crystal; system; functional; remark; Ga 1s binding energy shift without final-state effects, relative to the Ga average in the defect-free film [eV]; initial-state contribution to the Ga 1s binding energy shift, referenced to the same atom with no defect present [eV]
a-InGaZnO4 at a low density of 4.75 g/cm³; "Ga atom (bonded to 4 O; 3.52 Å from the defect) at interstitial H (charge -1; as H on metal; nearest metals In at 1.9 Å, Zn at 1.9 Å, In at 2.3 Å, Ga at 3.1 Å and In at 3.3 Å)"; DFT (r2SCAN); "not checked against measurements; a learned potential made the glass; usually not the lowest form at this charge; includes a lasting rearrangement of the glass; without the cell's charged background, about 0.2 eV higher per unit of positive charge; with the core hole its sign may differ"; -0.36; -0.10